Simulation summary

| compound | symmetry | method | mixing energy relative to FePt and FeNi in the P4/mmm structure [meV per atom] |
|---|---|---|---|
| Fe2NiPt | P4/mmm | EAM (force field) | -12.74 |